Calculated properties

WNi in R-3m; PET-OMat-S (machine-learned potential); formation energy: 0.25 eV atom⁻¹
Ni₃CoO₄ in Cmmm, No. 65, under uniaxial strain of +3% in the [001] direction; HSEsol; largest single-site spin moment (m_max): 2.616 μ_B
Au₂AgPt in P2/m, No. 10; MACE-MPA-0 (machine-learned potential); lowest optical phonon frequency at Γ (imaginary shown as negative): 31.43 cm⁻¹
hexagonal close-packed Y, at p = 1.5 GPa; revPBE; calculated band gap Eg: 0.00 eV [expt.: Y (α, P63/mmc) at ambient pressure: band gap = 0 eV (a metal, no gap)]